Y4CI5 (C2/m) | r2SCAN+rVV10 | density 5.48 g/cm3 | energy relative to competing phases -15 meV per atom | cohesion energy 4.56 eV per atom | electronic DOS g(E_F) 0.44 per eV per atom
KBaRh4As4 (Cmmm) | r2SCAN | density 6.92 g/cm3 | energy relative to competing phases -2 meV per atom | cohesion energy 4.44 eV per atom | electronic DOS g(E_F) 0.44 per eV per atom